First-principles data

Q: What does r²SCAN+rVV10 give for Rb4N2Br3 [C2/c]?
A: The calculated energy gap is 0.87 eV.

Q: What does r2SCAN give for MgRh6Ga5 [Immm]?
A: The ω_p is 4.31 eV, the Fermi velocity v_F (rms) is 7.92 ×10⁵ m/s, the product of electrical resistivity ρ and carrier mean free path λ is 23.2 ×10⁻¹⁶ Ω m², the min. plasma freq. is 4.04 eV, the ω_p,max is 4.69 eV and the best-axis ρλ is 20.4 ×10⁻¹⁶ Ω m².

Q: What does r²SCAN+rVV10 give for Cu2Sb2S5 [C2/m]?
A: The imaginary part of the interband dielectric function at 3 eV is 10 and the imaginary part of the interband dielectric function at 5 eV is 7.4.

Q: What does r2SCAN give for SrCaPt4 [F-43m]?
A: The DOS at the Fermi level (SOC included) is 0.70 per eV per atom.